compound & space group & case & method & result & expt. \\
\hline
Hf$_2$Ga & #140 & (111) surface plane & r2SCAN & surface formation energy 2.08 J/m^2 & - \\
P$_4$O$_3$S$_6$ & #11 & - & r2SCAN+D4 & V/N 21.3 Å³/atom & - \\
PtTi$_3$N$_2$ & #194 & - & r2SCAN & net magnetization 0.00 μB/atom & - \\
AlN & #216 & - & r2SCAN & compression modulus 210 GPa & AlN (wurtzite, P63mc): bulk modulus = 210 GPa (300 K) \\
Na$_2$BO$_2$(OH) & #62 & - & diffusion Monte Carlo on cohesion (with LDA's fixed nodes, against r2SCAN) & DMC correction to the cohesive energy -0.05 eV atom⁻¹ & - \\
NaCa3Fe3AlSi8O24 & P1 & - & r2SCAN+U & V/N 11.0 Å³/atom & - \\
YSc(PO$_4$)$_2$ & #119 & - & r2SCAN & r2SCAN electronic dielectric constant 3.34 & - \\
CaMnSe$_2$ & #156 & - & HSE06 & computed energy band gap 2.84 eV & - \\
In$_2$GeTe & #122 & - & r2SCAN & shear modulus 21 GPa; elastic modulus 54 GPa & - \\
MnCoSi$_2$ & #4 & (011) surface plane & r2SCAN & surface formation energy 1.90 J/m^2 & - \\
La3Rh2 & R-3 & - & r2SCAN & V/N 26.5 Å³/atom & - \\
HfPtAl & #189 & element: Al & r2SCAN & principal EFG component V$_{zz}$ at Al 0.47 10²¹ V/m²; Al quadrupolar asymmetry parameter η$_Q$ 0.89; ²⁷Al nuclear quadrupole coupling constant C$_Q$ 1.67 MHz; ν$_{NQR}$ of the highest-frequency ²⁷Al line 0.45 MHz & - \\
SrB$_4$O$_7$ & #31 & - & derived from the RPA on formation and cohesion (on r2SCAN's orbitals) & random-phase approximation (RPA) formation energy E$_f$ normalized per O atom -4.93 eV & - \\
Ru$_3$Al$_2$Si & #65 & - & r2SCAN & E$_f$ -0.76 eV atom⁻¹ & - \\
MgCu$_6$Al$_6$ & #71 & - & r2SCAN & V/N 13.9 Å³/atom & - \\
γ-Ca$_2$SiO$_4$ & - & - & r2SCAN & ρ 2.98 g/cc; signed distance to the hull of all other phases (positive above) -24 meV per atom; cohesive energy 6.21 eV atom⁻¹ & density = 2.97 g/cm³ (γ, 298 K) \\